First-principles data

Formula & Symmetry & Case & Theory & Remark & Result \\
\hline
SrB4S7 & Pmn21 & (011) surface & DFT (r2SCAN) & may be polar & surface energy 0.5 J/m² \\
TaMn2B4(112) & Immm, #71 & - & DFT (r2SCAN) & - & work function 4.7 eV \\